Simulation summary

PBE gives a 2D form of HfTaSe4 (remark: doubtful) a DOS within ~0.4 eV of EF of 0.392 states/eV per atom. PBE gives TaWS4 [#187] (remark: doubtful) a DOS within ~0.4 eV of EF of 0.329 states/eV per atom.